Sb2STe2 (space group C2/m, No. 12), (010) surface, 8.3 Å film; DFT (PBE); mean distance to the nearest neighbour: 2.631 Å; shortest distance between two atoms: 2.442 Å
η-Sn4Au (space group Ccce, No. 68), (001) surface, 6.6 Å film; DFT (PBE); mean distance to the nearest neighbour: 2.743 Å; distance between the film's outermost nuclei: 4.792 Å; shortest distance between two atoms: 2.727 Å
Ca2N, (11-20) film, about 9 Å thick, with Sr for the outermost Ca; DFT (PBE); mean distance to the nearest neighbour: 2.330 Å; height between the outermost atoms: 7.520 Å; distance from a replaced site to the nearest atom of the rest of the film: 2.323 Å
ordered Cd0.5Zn0.5Cl2 (space group C2/m, No. 12), 2D sheet, 2 layers; PBE+D3(BJ); mean distance to the nearest neighbour: 2.513 Å; height between the outermost atoms: 8.763 Å; mean spacing of the layers: 5.881 Å
SnGeSb2Te5 (space group Cm, No. 8), (010) surface, 6.2 Å film; DFT (r2SCAN); mean distance to the nearest neighbour: 2.782 Å; distance between the film's outermost nuclei: 3.593 Å; shortest distance between two atoms: 2.695 Å
TaScS6 (space group Pm, No. 6), 2D sheet, 1 layer; r2SCAN+D3(BJ); mean distance to the nearest neighbour: 2.283 Å; height between the outermost atoms: 5.980 Å; lattice constant a: 3.438 Å; lattice constant b: 5.065 Å
Al2InP2As (space group Imm2, No. 44), (100) surface, 8.0 Å film; DFT (PBEsol); mean distance to the nearest neighbour: 2.389 Å; distance between the film's outermost nuclei: 6.728 Å; shortest distance between two atoms: 2.325 Å
HfSiC2 (space group P3m1, No. 156), (11-20) surface, 5.0 Å film; DFT (PBE); mean distance to the nearest neighbour: 1.949 Å; distance between the film's outermost nuclei: 3.638 Å; shortest distance between two atoms: 1.800 Å
IrLaGe3 (space group I4mm, No. 107), (100) surface, 6.7 Å film; DFT (PBE); mean distance to the nearest neighbour: 2.595 Å; distance between the film's outermost nuclei: 4.739 Å; shortest distance between two atoms: 2.391 Å
PtIr, film, in (010) orientation,, about 8 Å thick, with Ni for the outermost Ir; DFT (PBEsol); mean distance to the nearest neighbour: 2.554 Å; height between the outermost atoms: 5.617 Å; distance from a replaced site to the nearest atom of the rest of the film: 2.526 Å
PtTiSi (space group Pnma, No. 62), (010) surface, 9.5 Å film; DFT (PBE); mean distance to the nearest neighbour: 2.470 Å; distance between the film's outermost nuclei: 8.011 Å; shortest distance between two atoms: 2.355 Å
Al3CuPt (space group P3m1, No. 156), (11-20) surface, 4.2 Å film; DFT (PBE); mean distance to the nearest neighbour: 2.522 Å; distance between the film's outermost nuclei: 2.224 Å; shortest distance between two atoms: 2.505 Å
Ta3CN2 (space group Cm, No. 8), (010) surface, 4.4 Å film; DFT (PBEsol); mean distance to the nearest neighbour: 2.088 Å; distance between the film's outermost nuclei: 2.772 Å; shortest distance between two atoms: 2.013 Å
GaSe (space group P63/mmc), (11-20) surface, 3.8 Å film; DFT (PBE); mean distance to the nearest neighbour: 2.643 Å; distance between the film's outermost nuclei: 2.334 Å; shortest distance between two atoms: 2.643 Å
Al2InBP4 (space group P3m1, No. 156), (11-20) surface, 5.6 Å film; DFT (r2SCAN); mean distance to the nearest neighbour: 2.208 Å; distance between the film's outermost nuclei: 4.670 Å; shortest distance between two atoms: 1.892 Å
AlNO4 (space group P21), (001) surface, 7.9 Å film; DFT (PBEsol); mean distance to the nearest neighbour: 1.392 Å; distance between the film's outermost nuclei: 11.51 Å; shortest distance between two atoms: 1.190 Å